Simulation summary

formula & symmetry & system & method & remark & result \\
\hline
surface reaction H$_2$O_ads → OH_ads + H_ads on RhAl(110), Al/Rh termination & - & - & RPBE//rev-vdW-DF2 & not checked against measurements & reaction energy for separately adsorbed reactants and products -0.38 eV \\
boron nitride (BN) & F$\bar{4}$3m, cubic & Frank partial at the edge of a vacancy-type faulted loop, partial with b = 1/3⟨111⟩ bounding a (111) stacking fault, ξ ∥ ⟨110⟩, lowest-energy core of those found, dipole supercell with cores 12 Å apart & DFT-r2SCAN & not checked against measurements; the cell has little or no gap, so it may not be converged & shortest B–N bond at the N dislocation core 1.47 angstrom; maximum B–N bond length at the N core 1.82 angstrom; N–N bond distance in the N core 1.47 angstrom \\
the gas-phase reaction Zr(NiPr2)(OMe)3 → ZrH(OMe)3 + iPrN=CMe2 & - & - & r2SCAN-D4//PBE0-D3(BJ) & not checked against measurements & reaction enthalpy at 298 K 165.6 kJ mol⁻¹ \\
a-SiO$_2$ (4.1 OH/nm²) & - & In atom (bonded to 3 C, and to O of the surface) of intact adsorbed InMe3, surface coverage 0.69 nm⁻² & r2SCAN ΔSCF on r2SCAN+rVV10 geometries & its lab check passed, but had no case like this; one small patch, and a learned potential made the glass; the surface is metastable, as it has a lower form; its calibration, in a metal, may not carry over & indium 3d5/2 ionisation energy referred to the adsorbate-free surface's vacuum level after calibration against a single measured line 449.68 eV \\